First-principles data

DFT (r2SCAN) run on YSc3O6 (Ia-3), (110) surface, O-terminated, with ScO, O and 2 Y beneath, from the bulk band edges finished: ionization energy = 5.21 eV
r²SCAN+rVV10 run on Ca2MgSb2 (Cmc21), (010) surface, ending in Ca over Sb, from the bulk band edges finished: ionization energy = 2.88 eV
DFT (r2SCAN) run on Ba(O2)3 (C2/c), (22-1) surface, O-terminated, with a half layer of O, 2 O, a half layer of O and BaO beneath, from the bulk band edges finished: ionization energy = 4.95 eV
DFT (r2SCAN) run on Ag2SbBS4 (Pmn21), (010) surface, ending in 2 Ag over 2 S, from the bulk band edges finished: ionization energy = 5.54 eV